DFT results

Ir5BeZn2GaAl (space group P4mm) / r2SCAN / ρ_calc 15.26 g cm⁻³ / decomposition energy (negative if stable) 26 meV/atom / cohesive energy per atom 5.40 eV/atom / total density of states (TDOS) at EF 0.29 per eV per atom
CaTiO3 (010) (Pnma)/CdP2 (100) (Pna2_1) interface / r2SCAN+rVV10 with HSE06 band edges / valence band offset (film relative to the substrate) -2.76 eV / conduction band offset (film relative to the substrate) -0.949 eV
Fm-3m Au(111) on P-3m1 MgBr2(0001) / r2SCAN+rVV10 (remark: this method failed a lab check: work of separation) / work of separation (WoS) 0.346 J/m²
Li2ZrF6 (10-10) (P-31m)/MgF2 (100) (P4_2/mnm) interface / r2SCAN+rVV10 with HSE06 band edges / valence band offset (film relative to the substrate) -0.214 eV / conduction band offset (film relative to the substrate) -0.862 eV